Zr$_{2}$NiRuBi$_{2}$ (I$\bar{4}$2d, No. 122) was studied in DFT (r2SCAN) (remark: signs depend on the cell's orientation), where its piezoelectric strain coefficient (d14) equals 11.6 pC/N and its piezoelectric strain coefficient (d36) equals 13.0 pC/N.
spinel Dy$_{2}$CdS$_{4}$ was studied in r2SCAN+rVV10, where its formation energy equals -1.95 eV/atom.